Simulation summary

| crystal | system | method | remark | result |
|---|---|---|---|---|
| InGaZnO4 (amorphous) | In atom (bonded to 6 O at 2.06 to 2.54 Å), defect-free quenched configuration #2 | LAK on r²SCAN geometries | such values missed their lab check, which had only other elements; a learned potential made the glass | quadrupole coupling constant C_Q of ¹¹⁵In -295 MHz |
| amorphous SiO2 with 4.1 OH per nm² | reaction O-[C8H11O2Si]* + MoCl5 → O-MoCl4* + [C8H11O2Si]Cl at a full inhibitor layer of trimethoxy(phenyl)silane (bound by SiPh(OMe)3 + H* → SiC8H11O2* + CH4O; 2.1 per nm²), less one molecule per cell,, 1.45 nm² cell | HSE06-D3(BJ)//r²SCAN+rVV10 | not checked against measurements; one patch of a glass that a learned potential made; the reference layer relaxed to a lower form; the slab has a lower form | TS energy relative to separated reactants 1.32 eV; ETS − EIS, with the adsorbed state as initial state (IS) 2.66 eV; reaction energy from the separated reactants to the adsorbed products -0.15 eV; overall reaction energy, separated reactants to separated products 0.28 eV |